Calculated properties

Crystal & Symmetry & System & Theory & Remark & Result \\
\hline
kesterite copper zinc germanium sulfide & - & mobile holes (h⁺) & HSE06 with spin–orbit coupling & - & Seebeck coefficient at 900 K (doping 1e+18 per cm³) 743 μV/K; Seebeck coefficient at 900 K (doping 1e+19 per cm³) 545 μV/K; Seebeck coefficient at 900 K (doping 1e+20 per cm³) 349 μV/K; Seebeck coefficient at 900 K (doping 1e+21 per cm³) 166 μV/K \\
CaMg$_2$P$_2$ & P-3m1 & CB electrons & HSE06 with spin–orbit coupling & - & Seebeck coefficient at 900 K (doping 1e+18 per cm³) -680 μV/K; Seebeck coefficient at 900 K (doping 1e+19 per cm³) -482 μV/K; Seebeck coefficient at 900 K (doping 1e+20 per cm³) -286 μV/K; Seebeck coefficient at 900 K (doping 1e+21 per cm³) -108 μV/K \\
beta-SnS & Cmcm & holes & HSE06 with spin–orbit coupling & - & Seebeck coefficient at 900 K (doping 1e+18 per cm³) 273 μV/K; Seebeck coefficient at 900 K (doping 1e+19 per cm³) 325 μV/K; Seebeck coefficient at 900 K (doping 1e+20 per cm³) 167 μV/K \\
AgHfVO5 & C2/c & holes & r2SCAN with spin–orbit coupling & The holes are so heavy that they may hop rather than move in bands, which the calculation assumes & Seebeck coefficient at 900 K (doping 1e+18 per cm³) 822 μV/K; Seebeck coefficient at 900 K (doping 1e+19 per cm³) 624 μV/K; Seebeck coefficient at 900 K (doping 1e+20 per cm³) 425 μV/K; Seebeck coefficient at 900 K (doping 1e+21 per cm³) 224 μV/K \\
Ba$_4$InSbO$_8$ & Cmmm & CB electrons & HSE06 with spin–orbit coupling & - & Seebeck coefficient at 900 K (doping 1e+18 per cm³) -518 μV/K; Seebeck coefficient at 900 K (doping 1e+19 per cm³) -322 μV/K; Seebeck coefficient at 900 K (doping 1e+20 per cm³) -144 μV/K \\
Ag$_3$Sc$_3$TiS$_8$ & R-3m & mobile holes (h⁺) & HSE06 with spin–orbit coupling & - & Seebeck coefficient at 900 K (doping 1e+18 per cm³) 733 μV/K; Seebeck coefficient at 900 K (doping 1e+19 per cm³) 535 μV/K; Seebeck coefficient at 900 K (doping 1e+20 per cm³) 339 μV/K; Seebeck coefficient at 900 K (doping 1e+21 per cm³) 152 μV/K \\
ZnAu$_2$(CN)$_8$·8H$_2$O & P-1 & CB electrons & r2SCAN with spin–orbit coupling & - & Seebeck coefficient at 900 K (doping 1e+18 per cm³) -726 μV/K; Seebeck coefficient at 900 K (doping 1e+19 per cm³) -528 μV/K; Seebeck coefficient at 900 K (doping 1e+20 per cm³) -329 μV/K; Seebeck coefficient at 900 K (doping 1e+21 per cm³) -128 μV/K \\
Ba$_3$CaSb$_2$O$_9$ & C2/c & mobile holes (h⁺) & HSE06 with spin–orbit coupling & The holes are so heavy that they may hop rather than move in bands, which the calculation assumes & Seebeck coefficient at 900 K (doping 1e+18 per cm³) 868 μV/K; Seebeck coefficient at 900 K (doping 1e+19 per cm³) 670 μV/K; Seebeck coefficient at 900 K (doping 1e+20 per cm³) 472 μV/K; Seebeck coefficient at 900 K (doping 1e+21 per cm³) 276 μV/K \\
Ca$_6$SnO$_8$ & Fm-3m & mobile holes (h⁺) & r2SCAN with spin–orbit coupling & - & Seebeck coefficient at 900 K (doping 1e+18 per cm³) 887 μV/K; Seebeck coefficient at 900 K (doping 1e+19 per cm³) 689 μV/K; Seebeck coefficient at 900 K (doping 1e+20 per cm³) 490 μV/K; Seebeck coefficient at 900 K (doping 1e+21 per cm³) 292 μV/K \\
lithium hexafluorosilicate & P321 & mobile holes (h⁺) & r2SCAN with spin–orbit coupling & The holes are so heavy that they may hop rather than move in bands, which the calculation assumes & Seebeck coefficient at 900 K (doping 1e+18 per cm³) 922 μV/K; Seebeck coefficient at 900 K (doping 1e+19 per cm³) 724 μV/K; Seebeck coefficient at 900 K (doping 1e+20 per cm³) 526 μV/K; Seebeck coefficient at 900 K (doping 1e+21 per cm³) 327 μV/K \\
Sr$_2$NbN$_3$ & C2/c & CB electrons & HSE06 with spin–orbit coupling & - & Seebeck coefficient at 900 K (doping 1e+18 per cm³) -789 μV/K; Seebeck coefficient at 900 K (doping 1e+19 per cm³) -591 μV/K; Seebeck coefficient at 900 K (doping 1e+20 per cm³) -392 μV/K; Seebeck coefficient at 900 K (doping 1e+21 per cm³) -194 μV/K \\
yttrium oxyorthogermanate & C2/c & CB electrons & HSE06 with spin–orbit coupling & - & Seebeck coefficient at 900 K (doping 1e+18 per cm³) -538 μV/K; Seebeck coefficient at 900 K (doping 1e+19 per cm³) -342 μV/K; Seebeck coefficient at 900 K (doping 1e+20 per cm³) -160 μV/K \\
ZnAl$_4$O$_7$ & C2/c & CB electrons & HSE06 with spin–orbit coupling & - & Seebeck coefficient at 900 K (doping 1e+18 per cm³) -522 μV/K; Seebeck coefficient at 900 K (doping 1e+19 per cm³) -326 μV/K; Seebeck coefficient at 900 K (doping 1e+20 per cm³) -147 μV/K \\
BTe & R-3m & holes & HSE06 with spin–orbit coupling & - & Seebeck coefficient at 900 K (doping 1e+18 per cm³) 606 μV/K; Seebeck coefficient at 900 K (doping 1e+19 per cm³) 408 μV/K; Seebeck coefficient at 900 K (doping 1e+20 per cm³) 214 μV/K; Seebeck coefficient at 900 K (doping 1e+21 per cm³) 62 μV/K \\
Ba$_3$SeS$_2$ & P-3m1 & CB electrons & r2SCAN with spin–orbit coupling & - & Seebeck coefficient at 900 K (doping 1e+18 per cm³) -645 μV/K; Seebeck coefficient at 900 K (doping 1e+19 per cm³) -447 μV/K; Seebeck coefficient at 900 K (doping 1e+20 per cm³) -253 μV/K; Seebeck coefficient at 900 K (doping 1e+21 per cm³) -91 μV/K \\
MgGe$_2$Se$_3$ & Immm & mobile holes (h⁺) & HSE06 with spin–orbit coupling & - & Seebeck coefficient at 900 K (doping 1e+18 per cm³) 469 μV/K; Seebeck coefficient at 900 K (doping 1e+19 per cm³) 348 μV/K; Seebeck coefficient at 900 K (doping 1e+20 per cm³) 179 μV/K; Seebeck coefficient at 900 K (doping 1e+21 per cm³) 94 μV/K \\